DFT-PBEsol gives a Pb2 S1 Se2 Sn1(100) slab [Imm2, No. 44] (4.2 Å film) an electron affinity of 3.4 eV. HSEsol predicts that a (010) slab of Al2 Ga3 N1 P4 (about 8 Å thick (on the ordered crystal's own axes), with Sb for the outermost P) has an electron affinity of 3.7 eV. DFT-r2SCAN predicts that a Br6 Sn1 Zr1(11-20) slab [R-3, No. 148] (17.1 Å film) has an electron affinity of 4.9 eV. rSCAN predicts that an Al2 As1 Ga1 Sb2(010) slab [Cm, No. 8] (6.4 Å film) has an electron affinity of 4.9 eV.